DFT results

Crystal; Space group; System; Method; Remark; Debye temperature derived from elastic moduli [K]; experimental value
K₂In₂IBr₅; No. 1; -; DFT (PBEsol); -; 117.5; -
SrZnC2O6; R-3; -; DFT (PBEsol); -; 417.4; -
MgZnLa₂In₂; No. 71; -; DFT (PBEsol); -; 217.3; -
Ti₂InAl; No. 123; -; HSE06 hybrid DFT; -; 456.4; -
Ru₂VO₆; No. 65; -; SevenNet-l3i5 (machine-learned potential); doubtful: it relaxed to a cell whose proportions differ from the given one's by over 8%; 498.0; -
CsHI₂; No. 140; -; DFT-LDA; -; 104.0; -
Pd6AgAl2; Fmmm; -; DFT (PBEsol); -; 308.6; -
Li₂InAsI₆; No. 148; -; DFT (PBEsol); -; 136.1; -
Ni₄Au₃In₃; No. 10; -; r2SCAN meta-GGA; -; 234.2; -
Ta₂Re; No. 139; with the lattice vectors of Ta₂Cr; HSE06 hybrid DFT; -; 392.9; -
ScB₆As₇; No. 146; -; DFT (PBEsol); -; 414.8; -
SrPtCuZn; No. 160; -; r2SCAN meta-GGA; -; 223.3; -
CaAu₅Pb₂; No. 71; -; DFT (PBEsol); -; 126.4; -
GaAl₇Sb₂As₆; No. 6; -; PET-OMAD-S (machine-learned potential); -; 327.8; -
In3AlNP3; Amm2; -; DFT (PBEsol); -; 318.4; -
TiVB6; Cm; -; DFT (PBEsol); -; 1237; -
VNi; No. 123; -; HSE06 hybrid DFT; -; 504.7; -
B₃AlN₄; No. 38; -; PET-OMat-S (machine-learned potential); -; 1344; -
Y4AsC2Se; P2/m; -; HSE06 hybrid DFT; -; 391.0; -
BaZn₂Si; No. 194; -; PET-OMat-S (machine-learned potential); -; 172.1; -
wurtzite cadmium selenide; No. 186; -; DFT-LDA; -; 180.4; Debye temperature 181 K
Zr3N4; Pnma; -; DFT (PBEsol); -; 561.0; -
Sc2SbS; R-3m; -; DFT-LDA; -; 402.3; -
W₂Ru₅Al; No. 38; -; DFT (PBEsol); -; 392.6; -